Calculated properties

crystal  space group  theory  remark  result
TlAlF4  C2/c, no. 15  r²SCAN  -  second-order elastic constant C46 -11.3 GPa
Mg2GeS4  Pnma, no. 62  r²SCAN  -  second-order elastic constant C44 30.7 GPa; second-order elastic constant C55 28.7 GPa; second-order elastic constant C66 28.8 GPa
PdAuAl  P-62m, no. 189  r²SCAN  -  second-order elastic constant C11 234 GPa; second-order elastic constant C12 121 GPa; second-order elastic constant C13 147 GPa; second-order elastic constant C33 151 GPa; second-order elastic constant C44 79.8 GPa
La2Zn2In3  Cmcm  r²SCAN  -  second-order elastic constant C44 32.8 GPa; second-order elastic constant C55 51.4 GPa; second-order elastic constant C66 43.2 GPa
Y5ZrSb6  C2/m, no. 12  r²SCAN+rVV10  -  second-order elastic constant C44 61.7 GPa; second-order elastic constant C55 61.4 GPa; second-order elastic constant C66 45.2 GPa; second-order elastic constant C15 -23.0 GPa; second-order elastic constant C25 23.1 GPa; second-order elastic constant C35 -0.1 GPa
MgCuAuGa  F-43m  r²SCAN  -  second-order elastic constant C11 111 GPa; second-order elastic constant C12 103 GPa; second-order elastic constant C44 48.9 GPa
Ca2RhPt3Sn4  P-4m2, no. 115  r²SCAN  -  second-order elastic constant C11 122 GPa; second-order elastic constant C12 67.7 GPa; second-order elastic constant C13 102 GPa; second-order elastic constant C33 163 GPa; second-order elastic constant C44 27.1 GPa; second-order elastic constant C66 16.0 GPa
ScMn2GeC  Cmcm, no. 63  r²SCAN  -  second-order elastic constant C44 77.1 GPa; second-order elastic constant C55 86.3 GPa; second-order elastic constant C66 51.9 GPa
SrAg2AsS4  I222, no. 23  r²SCAN  elastically unstable  second-order elastic constant C44 -8.3 GPa; second-order elastic constant C55 -0.8 GPa; second-order elastic constant C66 5.8 GPa
La5Ge2Bi2  Cmce, no. 64  r²SCAN+rVV10  -  second-order elastic constant C44 24.9 GPa; second-order elastic constant C55 29.4 GPa; second-order elastic constant C66 1.4 GPa
Bi5S7  C2/m, no. 12  r²SCAN+rVV10  -  second-order elastic constant C44 9.7 GPa; second-order elastic constant C55 15.6 GPa; second-order elastic constant C66 21.0 GPa; second-order elastic constant C15 1.0 GPa; second-order elastic constant C25 -3.2 GPa; second-order elastic constant C35 -1.1 GPa
Y2TiPt3Si4  P-4m2, no. 115  r²SCAN  -  second-order elastic constant C11 222 GPa; second-order elastic constant C12 102 GPa; second-order elastic constant C13 127 GPa; second-order elastic constant C33 231 GPa; second-order elastic constant C44 65.0 GPa; second-order elastic constant C66 53.6 GPa
Y3BS2  Fddd, no. 70  r²SCAN  -  second-order elastic constant C11 169 GPa; second-order elastic constant C12 34.0 GPa; second-order elastic constant C13 63.2 GPa; second-order elastic constant C22 198 GPa; second-order elastic constant C23 30.6 GPa; second-order elastic constant C33 169 GPa
alpha-Ge3N4  -  r²SCAN  -  second-order elastic constant C11 322 GPa; second-order elastic constant C12 124 GPa; second-order elastic constant C13 108 GPa; second-order elastic constant C33 347 GPa; second-order elastic constant C44 93.0 GPa; second-order elastic constant C15 -11.9 GPa
La3Zn9Ga2  Immm, no. 71  r²SCAN  -  second-order elastic constant C44 39.3 GPa; second-order elastic constant C55 31.9 GPa; second-order elastic constant C66 42.1 GPa
Nb3Fe8Sn  P3m1  r²SCAN  -  second-order elastic constant C11 285 GPa; second-order elastic constant C12 104 GPa; second-order elastic constant C13 92.2 GPa; second-order elastic constant C33 279 GPa; second-order elastic constant C44 68.4 GPa; second-order elastic constant C14 2.7 GPa